compound, symmetry, theory, computed bandgap energy [eV]
KSbSe2, C2/c, HSE, 1.78
half-Heusler lithium zinc antimonide, -, HSE, 1.38
α-soda ash, -, HSE, 4.99
NaAgCdSe2, P3m1, HSE, 0.74
scandium oxybromide (ScOBr), C2/m, HSE, 4.68
RbLuTe2, R-3m, G0W0 with spin-orbit coupling, 2.42
alpha-titanium nitride bromide, Pmmn, HSE, 1.60
YAgSe2, P3m1, r²SCAN, 2.13